- lakargiite (calcium zirconium trioxide), (001) face, film thickness 5.6 Å: vdW-DF2 ionization energy 5.69 eV
- (110)-oriented GaAu₂Y₃ surface in No. 123, film thickness 7.5 Å: PBEsol E_vac − EF 3.53 eV
- Ga₇N₃Sb₃As in No. 1: PET-OMAD-S (machine-learned potential) average volume per atom 18.7 Å^3/atom
- HfMoO4 in I41/amd: N12 (remark: doubtful: it includes the strain energy of another functional's geometry) ΔEf -2.50 eV per atom
- Cu3AgSn2S4Se2 in P1: PBEsol ΔEf -0.30 eV per atom
- Ag₃NO₃Se in No. 161, Mn substituting for Ag (Mn(Ag)), 1 out of 12: r2SCAN (remark: doubtful: the moment doesn't fit the electron count, so bands are partly filled on this k-mesh) computed maximum bandgap in the neighbourhood of the Fermi energy 0.543 eV, computed E_LUMO − E_HOMO 0.000 eV
- ordered AlAs₀.₂₅Sb₀.₇₅ in No. 121, neutral As-on-Al antisite defect (As(Al)) (site 2 of 2), 32-atom supercell, referenced to the pure elements: LDA (remark: doubtful: it includes the strain energy of another functional's geometry) E_f 1.55 eV
- rhombohedral boron nitride, C substituting for N (C(N)), 1 out of 32: r2SCAN+rVV10 energy of substitution 4.40 eV